1. rhombohedral Sc4PdNi2Cu [R-3m], +1.5% shear strain between [0001] and [1-100]: PBEsol near-Fermi-level density of states (DOS, window half-width ≈ 0.2 eV) 0.658 states/eV per atom, energy relative to the unstrained structure 0.549 meV/atom, τ_shear 0.721 GPa
2. trigonal W2TaSi2C5 [P3m1]: LDA near-Fermi-level density of states (DOS, window half-width ≈ 0.2 eV) 0.323 states/eV per atom
3. tetragonal SrPd2P2 [I4/mmm]: HSE06 near-Fermi-level density of states (DOS, window half-width ≈ 0.2 eV) 0.304 states/eV per atom
4. orthorhombic Hf4NiZn [Cmmm]: AM05 near-Fermi-level density of states (DOS, window half-width ≈ 0.2 eV) 0.564 states/eV per atom